Q: What does GGA-PBEsol give for W-site P at an edge dislocation with b ∥ ⟨100⟩ in W (Im-3m, no. 229) (b = ⟨100⟩, line direction ⟨011⟩, slip plane (011), defect spacing of 8.9 Å along the line)?
A: The shortest bond length of P at the dislocation core is 2.44 Å, the Löwdin atomic charge of P at the dislocation core is -0.04 e, the separation between the most favourable binding site and the centre of the dislocation core is 1.7 Å and the excess Voronoi volume of its most stable site in the clean dislocation core is -5.7 %.